First-principles data

Task: estimate the hybrid DFT (HSE06) result for V_{O}^{0} (site 1 of 4) in orthorhombic Hf2TiN2O3 (Amm2) (supercell of 48 atoms).
Answer: calculated energy gap between occupied and unoccupied states 1.652 eV

Task: estimate the PBE0 result for Gd substituting for Hf in cotunnite HfO2 (Pnma) (12.5% Gd).
Answer: calculated energy gap between occupied and unoccupied states 0.000 eV

Q: What does hybrid DFT (HSE06) give for a neutral Ga vacancy (next to 4 Sb) in Ga7P3As2Sb2 (Cm) (42-atom cell)?
A: The calculated energy gap between occupied and unoccupied states is 0.000 eV.

Q: What does hybrid DFT (HSE06) give for Fe_{Nb} in double perovskite strontium aluminum niobate (1 out of 4)?
A: The calculated energy gap between occupied and unoccupied states is 1.827 eV, the cell spin magnetic moment is 3 μ_B and the maximum spin magnetic moment on a single atom is 2.886 μ_B.

Task: estimate the DFT (LDA) result for Hg substituting for Al in Ga3AlPAs3 (Pc) (1 in 4).
Answer: calculated energy gap between occupied and unoccupied states 0.000 eV

Task: estimate the DD-r2SCANH result for As_{S} (site 4 of 4) in monoclinic RbIn5S8 (C2/m) (1 out of 16).
Answer: calculated energy gap between occupied and unoccupied states 1.336 eV, cell spin magnetic moment 1 μ_B and maximum spin magnetic moment on a single atom 0.404 μ_B

Task: estimate the AM05 result for Cl_{O} (site 1 of 2) in orthorhombic Ca2VO3 (Immm) (1 out of 24).
Answer: calculated energy gap between occupied and unoccupied states 0.355 eV

Task: estimate the hybrid DFT (HSE06) result for Cd_{In} (site 1 of 4) in monoclinic In4NPAs2 (Pm) (1 out of 16).
Answer: calculated energy gap between occupied and unoccupied states 0.000 eV

Task: estimate the N12-SX result for rhombohedral CaNi4O8 (R-3m).
Answer: calculated energy gap between occupied and unoccupied states 1.289 eV and maximum spin magnetic moment on a single atom 1.664 μ_B

Q: What does vdW-DF2 give for Nb_{Si} in monoclinic silicon ditelluride (C2/c) (1 out of 12)?
A: The calculated energy gap between occupied and unoccupied states is 0.045 eV.

Task: estimate the hybrid DFT (HSE06) result for Re_{Ga} in delafossite copper(I) gallium oxide (dopant: Re, 7.69%).
Answer: calculated energy gap between occupied and unoccupied states 0.319 eV, cell spin magnetic moment 2 μ_B and maximum spin magnetic moment on a single atom 1.852 μ_B

Task: estimate the hybrid DFT (HSE06) result for trigonal ordered Hg0.5Zn0.5Se0.5Te0.5 (P3m1).
Answer: calculated energy gap between occupied and unoccupied states 0.167 eV

Q: What does DFT (LDA) give for O substituting for N (site 2 of 3) in In6N3PAs2 (Cm) (1 in 9)?
A: The calculated energy gap between occupied and unoccupied states is 0.000 eV.

Q: What does hybrid DFT (HSE06) give for V_{Ba}^{0} in tetragonal Ba2CuWO6 (I4/mmm) (supercell of 30 atoms)?
A: The calculated energy gap between occupied and unoccupied states is 0.000 eV, the cell spin magnetic moment is 1.002 μ_B and the maximum spin magnetic moment on a single atom is 0.705 μ_B.

Task: estimate the PBE0-1/3 result for V_{Sc}^{0} (3-fold site) in monoclinic Sc4N2Se3 (C2/m) (supercell of 27 atoms).
Answer: calculated energy gap between occupied and unoccupied states 1.872 eV, cell spin magnetic moment 3 μ_B and maximum spin magnetic moment on a single atom 0.700 μ_B

Task: estimate the vdW-DF-cx result for Al_{Zn} (site 2 of 4) in trigonal ordered ZnSe0.25Te0.75 (P3m1) (dopant: Al, 25%).
Answer: calculated energy gap between occupied and unoccupied states 0.000 eV

Q: What does hybrid DFT (HSE06) give for Br_{S} in tetragonal ReSSe (I-4m2) (1 out of 8)?
A: The calculated energy gap between occupied and unoccupied states is 0.544 eV, the cell spin magnetic moment is 1 μ_B and the maximum spin magnetic moment on a single atom is 0.540 μ_B.

Task: estimate the DFT (PBEsol) result for Na_{Mg} in triclinic Ba2MgAl2As4 (P-1) (1 out of 4).
Answer: calculated energy gap between occupied and unoccupied states 0.000 eV

Q: What does AM05 give for In_{Ge} (site 12 of 12) in monoclinic ordered Sn0.0625Ge0.75Si0.1875 (Pm) (1 out of 24)?
A: The calculated energy gap between occupied and unoccupied states is 0.000 eV.

Q: What does DFT (LDA) give for trigonal ordered In0.25Ga0.75As (P3m1)?
A: The calculated energy gap between occupied and unoccupied states is 0.000 eV.

Q: What does hybrid DFT (HSE06) give for a neutral Si vacancy (site 2 of 2) in MgZnSiO4 (Cm) (28-atom cell)?
A: The calculated energy gap between occupied and unoccupied states is 1.022 eV, the cell spin magnetic moment is 4 μ_B and the maximum spin magnetic moment on a single atom is 1.477 μ_B.

Q: What does hybrid DFT (HSE06) give for Ge_{In} in tetragonal silver indium ditelluride (I-42d) (dopant: Ge, 25%)?
A: The calculated energy gap between occupied and unoccupied states is 0.000 eV.

Task: estimate the SCAN result for V_{Hf}^{0} in orthorhombic HfPdSi (Pnma) (supercell of 24 atoms).
Answer: calculated energy gap between occupied and unoccupied states 0.000 eV

Task: estimate the DFT (PBEsol) result for Si_{Ge} (site 2 of 2) in tetragonal ordered Cd0.5Zn0.5GeAs2 (I-4) (1 out of 8).
Answer: calculated energy gap between occupied and unoccupied states 0.042 eV